{"compound": "PdNi2Ga", "space_group": "P4/mmm", "method": "HSEsol", "calculated energy band gap [eV]": 0.0}
{"compound": "tetragonal LaAs₂O₄I", "space_group": "P4/mmm, tetragonal", "method": "MACE-MPA-0 (machine-learned potential)", "lowest zone-center optical phonon frequency (negative if imaginary) [cm-1]": -259.2}
{"compound": "rhombohedral Sn₂Ge₃SeTe₄", "space_group": "R3m, rhombohedral", "method": "LDA", "remark": "doubtful: it includes the strain energy of another functional's geometry", "heat of formation [eV atom⁻¹]": -0.2}
{"compound": "rhombohedral B₂PSb", "space_group": "R3m, rhombohedral", "system": "ε_biax = +1.5% in the (11-20) plane", "method": "GGA-PBEsol", "E_strained − E_unstrained [meV per atom]": 6.385, "average in-plane normal stress (+ tensile, − compressive) [GPa]": 4.644}
{"compound": "tetragonal Zr₂TiRh₃", "space_group": "P4/mmm, tetragonal", "method": "LDA", "N(E) within ~0.2 eV of EF [states/eV per atom]": 0.941}
{"compound": "tetragonal Be₂MgCdSe₄", "space_group": "I-4, tetragonal", "method": "GGA-PBEsol", "remark": "without LO-TO splitting", "highest-frequency Γ mode without LO–TO splitting [cm-1]": 506}
{"compound": "tetragonal Ca₄AsTe₂Cl", "space_group": "I4/mmm, tetragonal", "method": "r²SCAN", "mass per unit volume [g/cm^3]": 3.648, "avg. NN distance rNN [Å]": 2.985, "a [Å]": 6.120, "c [Å]": 12.78, "avg. NN distance at the As site (6 neighbors) [Å]": 2.989}
{"compound": "orthorhombic In₅As₄Sb", "space_group": "Imm2, orthorhombic", "method": "r²SCAN+D3(BJ)-ATM", "heat of formation [eV atom⁻¹]": -0.3}
{"compound": "Ga2Se3", "space_group": "R-3c", "method": "r²SCAN", "N(E) within ~0.2 eV of EF [states/eV per atom]": 0.074}
{"compound": "Tl2HSI", "space_group": "P4mm", "method": "HSE", "calculated direct band gap [eV]": 2.335, "directional harmonic mean hole mass ⟨1/mh*⟩⁻¹ [m0]": 0.433}
{"compound": "V3O4", "space_group": "I4/mmm", "method": "MACE-MPA-0 (machine-learned potential)", "cell volume per atom [Å^3/atom]": 11}
{"compound": "trigonal CdHg₂STe₂", "space_group": "P3m1, trigonal", "method": "LDA", "heat of formation [eV atom⁻¹]": -0.3}
{"compound": "tetragonal MnPd₈", "space_group": "I4/mmm, tetragonal", "method": "LDA", "N(E) within ~0.2 eV of EF [states/eV per atom]": 1.454, "spin polarisation of the electronic states near the Fermi level [%]": 14.39, "maximum local spin moment [μ_B]": 3.920}
{"compound": "orthorhombic TaZr₂MoP₄", "space_group": "Pmm2, orthorhombic", "system": "at the lattice parameters of TaNb₂MoP₄", "method": "r²SCAN", "avg. NN distance rNN [Å]": 2.498, "avg. NN distance at the Zr site (6 neighbors) [Å]": 2.564}
{"compound": "orthorhombic VRu₃O₈", "space_group": "Immm, orthorhombic", "method": "PET-OMat-S (machine-learned potential)", "cell volume per atom [Å^3/atom]": 11}
{"compound": "Sc4P3Se", "space_group": "Pm-3m", "method": "SevenNet-l3i5 (machine-learned potential)", "compression modulus [GPa]": 104}
{"compound": "NaAuBaSe2", "space_group": "P2/c", "method": "r²SCAN", "cell volume per atom [Å^3/atom]": 30}
{"compound": "monoclinic Ti₈Zn₃Pt", "space_group": "C2/m, monoclinic", "method": "GGA-PBEsol", "compression modulus [GPa]": 136}
{"compound": "orthorhombic Li₅AgCu₄", "space_group": "Cmmm, orthorhombic", "system": "-2.25% [100] uniaxial strain, lateral dimensions fixed", "method": "GGA-PBEsol", "lowest zone-center optical phonon frequency (negative if imaginary) [cm-1]": 59.49}
{"compound": "monoclinic BaSr₂Cu₃O₆", "space_group": "C2/m, monoclinic", "method": "r²SCAN+D3(BJ)-ATM", "heat of formation [eV atom⁻¹]": -1.9}
{"compound": "monoclinic CsInS₂", "space_group": "C2/c, monoclinic", "method": "HSE", "calculated energy band gap [eV]": 3.5}
{"compound": "rhombohedral Ga₄AlN₂P₃", "space_group": "R3m, rhombohedral", "method": "rMGGAC", "N(E) within ~0.2 eV of EF [states/eV per atom]": 0.024}
{"compound": "tetragonal Cu₂GaAlS₄", "space_group": "I-42m, tetragonal", "method": "SCAN", "calculated energy band gap [eV]": 1.3}
{"compound": "tetragonal GePbS₄", "space_group": "I-4, tetragonal", "method": "PBEsol on HSE06 bands with spin–orbit coupling", "direction-averaged μe at 300 K [cm² V⁻¹ s⁻¹]": 16.67, "basal-plane electron mobility at 300 K [cm² V⁻¹ s⁻¹]": 18.67, "c-axis electron mobility at 300 K [cm² V⁻¹ s⁻¹]": 12.66}